Simulation summary

Q: What does DFT (r2SCAN) give for Pb2MoO3F4 (Cc)?
A: The Mo–O nearest-neighbor distance is 1.71 Å, the Mo–F nearest-neighbor distance is 2.12 Å and the Pb–F nearest-neighbor distance is 2.32 Å.

Task: estimate the r2SCAN+U+rVV10 result for ammineite (Cu(NH3)2Cl2).
Answer: N–H nearest-neighbor distance 1.02 Å, Cu–N nearest-neighbor distance 1.97 Å and Cu–Cl nearest-neighbor distance 2.37 Å

Q: What does r2SCAN+U give for CaCoP4O12 (C2/c)?
A: The P–O nearest-neighbor distance is 1.47 Å, the Co–O nearest-neighbor distance is 2.06 Å and the Ca–O nearest-neighbor distance is 2.24 Å.

Task: estimate the DFT (r2SCAN) result for YMg11Rh (C2/m).
Answer: Mg–Rh nearest-neighbor distance 2.78 Å, distance between nearest magnesium atoms 2.85 Å and Y–Mg nearest-neighbor distance 3.47 Å

Task: estimate the DFT (r2SCAN) result for Cs8Ga11Cl (R-3c).
Answer: distance between nearest gallium atoms 2.62 Å and Cs–Cl nearest-neighbor distance 3.51 Å

Task: estimate the DFT (r2SCAN) result for AgRuO4F (C2/m).
Answer: Ru–O nearest-neighbor distance 1.69 Å and Ag–F nearest-neighbor distance 2.17 Å

Task: estimate the r2SCAN+rVV10 result for K2TeS4 (C2/m).
Answer: distance between nearest sulfur atoms 2.08 Å, Te–S nearest-neighbor distance 2.70 Å and K–S nearest-neighbor distance 3.22 Å

Task: estimate the r2SCAN+rVV10 result for C18H24N2O4Pd (P-1).
Answer: H–C nearest-neighbor distance 1.08 Å, C–O nearest-neighbor distance 1.24 Å, N–C nearest-neighbor distance 1.35 Å and Pd–O nearest-neighbor distance 2.03 Å

Q: What does r2SCAN+rVV10 give for ordered HfI1.5Br1.5 (P-62m)?
A: The Hf–Br nearest-neighbor distance is 2.70 Å and the Hf–I nearest-neighbor distance is 2.86 Å.

Task: estimate the r2SCAN+rVV10 result for C8H12CuN4O6V2 (P21/c).
Answer: C–H nearest-neighbor distance 1.08 Å, C–N nearest-neighbor distance 1.33 Å, V–O nearest-neighbor distance 1.61 Å and Cu–O nearest-neighbor distance 1.90 Å

Task: estimate the DFT (r2SCAN) result for YMn4Al8 (I4/mmm).
Answer: distance between nearest manganese atoms 2.54 Å, Mn–Al nearest-neighbor distance 2.57 Å and Y–Al nearest-neighbor distance 3.04 Å

Q: What does DFT (r2SCAN) give for K2Hg2F7 (Cmmm)?
A: The Hg–F nearest-neighbor distance is 2.29 Å and the K–F nearest-neighbor distance is 2.54 Å.

Task: estimate the r2SCAN+rVV10 result for RbNa2InBr4 (P2/m).
Answer: Na–Br nearest-neighbor distance 2.97 Å, In–Br nearest-neighbor distance 3.30 Å and Rb–Br nearest-neighbor distance 3.34 Å

Q: What does DFT (r2SCAN) give for La2AuSn8 (P4/mmm)?
A: The Au–Sn nearest-neighbor distance is 2.93 Å and the La–Sn nearest-neighbor distance is 3.33 Å.

Q: What does DFT (r2SCAN) give for KBiF6 (Ia-3)?
A: The Bi–F nearest-neighbor distance is 2.00 Å and the K–F nearest-neighbor distance is 2.66 Å.

Task: estimate the r2SCAN+U result for MnPuO4 (Cmmm).
Answer: Mn–O nearest-neighbor distance 1.90 Å and Pu–O nearest-neighbor distance 1.99 Å

Task: estimate the DFT (r2SCAN) result for Ca2Cu5Zn12 (R-3m).
Answer: Cu–Zn nearest-neighbor distance 2.50 Å, distance between nearest copper atoms 2.54 Å and Ca–Cu nearest-neighbor distance 3.06 Å

Q: What does DFT (r2SCAN) give for Y3Ir2Ge4 (C2/m)?
A: The Ir–Ge nearest-neighbor distance is 2.44 Å and the Y–Ge nearest-neighbor distance is 2.91 Å.

Task: estimate the DFT (r2SCAN) result for Gd2O2Se (P63/mmc).
Answer: Gd–O nearest-neighbor distance 2.32 Å and Gd–Se nearest-neighbor distance 3.01 Å

Q: What does DFT (r2SCAN) give for La2ZrCu (Cmmm)?
A: The distance between nearest copper atoms is 2.58 Å, the Zr–Cu nearest-neighbor distance is 2.75 Å and the La–Cu nearest-neighbor distance is 2.95 Å.

Q: What does r2SCAN+rVV10 give for NaTlCaBr4 (Imma)?
A: The Ca–Br nearest-neighbor distance is 2.86 Å, the Na–Br nearest-neighbor distance is 2.91 Å and the Tl–Br nearest-neighbor distance is 3.15 Å.

Task: estimate the DFT (r2SCAN) result for La3Pt2Cu2Si4 (Immm).
Answer: Cu–Si nearest-neighbor distance 2.38 Å, Pt–Si nearest-neighbor distance 2.49 Å, La–Cu nearest-neighbor distance 3.19 Å and La–Si nearest-neighbor distance 3.19 Å

Task: estimate the DFT (r2SCAN) result for Y2Pd4InGa3 (P-4m2).
Answer: Pd–Ga nearest-neighbor distance 2.45 Å, Pd–In nearest-neighbor distance 2.69 Å and Y–Pd nearest-neighbor distance 3.10 Å

Task: estimate the r2SCAN+rVV10 result for C30H30CoN4O10 (P-1).
Answer: N–H nearest-neighbor distance 1.03 Å, H–C nearest-neighbor distance 1.08 Å, N–O nearest-neighbor distance 1.24 Å, C–O nearest-neighbor distance 1.30 Å, distance between nearest carbon atoms 1.37 Å and Co–O nearest-neighbor distance 2.01 Å